- Ni3PdPt4Sn4 in Cm: PET-OMat-S (machine-learned potential) (remark: doubtful: a label or description may not fit the structure that was computed) energy of mixing from PdPtSn and NiPtSn in the P21/m structure 23.30 meV/atom